We ran transition-state theory on r2SCAN+rVV10 on H2 adsorbed on methyl-terminated amorphous SiO2 (model SiOCH, 2.8 Si-CH3 nm⁻² and 1.4 OH nm⁻²) with MoOCl4 chemisorbed via O-H* + MoOCl4 → O-MoOCl3* + HCl (surface cell area 1.45 nm²) (remark: not checked against measurements; one patch of a glass that a learned potential made; the reference surface relaxed to a lower form; the slab may have a lower form) and found that its log10 of the frequency factor for molecular desorption in s⁻¹ at 250 °C is 12.4, its log10 of the rate constant for non-dissociative desorption in s⁻¹ at 150 °C is 12.6, its log10 of the rate constant for non-dissociative desorption in s⁻¹ at 250 °C is 12.6, its log10 of the rate constant for non-dissociative desorption in s⁻¹ at 350 °C is 12.6 and its log10 of the rate constant for non-dissociative desorption in s⁻¹ at 450 °C is 12.5. We ran transition-state theory on r2SCAN+rVV10 on H2 adsorbed on a full inhibitor layer of pyrrole (bound by pyrrole → C4H4N* + ½ H2; 4.0 per nm²) on bare Cu(111) surface (surface cell area 1.48 nm²) (remark: this method missed its lab check on layers' densities and losses) and found that its log10 of the frequency factor for molecular desorption in s⁻¹ at 250 °C is 12.0, its log10 of the rate constant for non-dissociative desorption in s⁻¹ at 150 °C is 12.3, its log10 of the rate constant for non-dissociative desorption in s⁻¹ at 250 °C is 12.3, its log10 of the rate constant for non-dissociative desorption in s⁻¹ at 350 °C is 12.2 and its log10 of the rate constant for non-dissociative desorption in s⁻¹ at 450 °C is 12.2. When H2 adsorbed on Si(100)-(2×1), with one H on each dimer atom, carrying the product of Si-H* + MoCl5 → Si-MoCl4* + HCl (surface cell area 1.18 nm²) is calculated with transition-state theory on r2SCAN+rVV10 (remark: not checked against measurements), the log10 of the frequency factor for molecular desorption in s⁻¹ at 250 °C is 11.7, the log10 of the rate constant for non-dissociative desorption in s⁻¹ at 150 °C is 12.4, the log10 of the rate constant for non-dissociative desorption in s⁻¹ at 250 °C is 12.3, the log10 of the rate constant for non-dissociative desorption in s⁻¹ at 350 °C is 12.2 and the log10 of the rate constant for non-dissociative desorption in s⁻¹ at 450 °C is 12.1. When H2 adsorbed on a full inhibitor layer of acetic acid (bound by AcOH + OH* → C2H3O2* + H2O; 3.9 per nm²) on OH-terminated amorphous Ta2O5 (4.7 OH nm⁻²) (surface cell area 1.27 nm²) is calculated with transition-state theory on r2SCAN+rVV10 (remark: this method missed its lab check on layers' densities and losses; one patch of a glass that a learned potential made; the reference surface relaxed to a lower form; the slab has a lower form), the log10 of the frequency factor for molecular desorption in s⁻¹ at 250 °C is 12.8, the log10 of the rate constant for non-dissociative desorption in s⁻¹ at 250 °C is 13.0, the log10 of the rate constant for non-dissociative desorption in s⁻¹ at 350 °C is 12.9 and the log10 of the rate constant for non-dissociative desorption in s⁻¹ at 450 °C is 12.9. When tricarbonyl(trimethylenemethane)ruthenium adsorbed on a full inhibitor layer of butanethiol (bound by BuSH + OH* → C4H9S* + H2O; 3.3 per nm²), less one molecule per cell, on OH-terminated amorphous HfO2 (6.7 OH nm⁻²) (surface cell area 1.19 nm²) is calculated with transition-state theory on r2SCAN+rVV10 (remark: not checked against measurements; one patch of a glass that a learned potential made; with estimated vibrations), the log10 of the frequency factor for molecular desorption in s⁻¹ at 250 °C is 17.6. We ran transition-state theory on r2SCAN+rVV10 on HfCl4 adsorbed on a full inhibitor layer of bis(dimethylamino)dimethylsilane (bound by SiMe2(NMe2)2 → SiC4H12N* + C2H6N*; 1.1 per nm²), less one molecule per cell, on clean (100)-oriented TiN surface (surface cell area 1.78 nm²) (remark: not checked against measurements; with estimated vibrations) and found that its log10 of the frequency factor for molecular desorption in s⁻¹ at 250 °C is 18.0. When MoO2Cl2 adsorbed on a full inhibitor layer of butanethiol (bound by BuSH + OH* → C4H9S* + H2O; 3.0 per nm²) on hydroxylated m-ZrO2(-111), bridging OH coverage 4.5 nm⁻² (surface cell area 1.33 nm²) is calculated with transition-state theory on r2SCAN+rVV10 (remark: not checked against measurements; with estimated vibrations), the log10 of the frequency factor for molecular desorption in s⁻¹ at 400 °C is 18.7.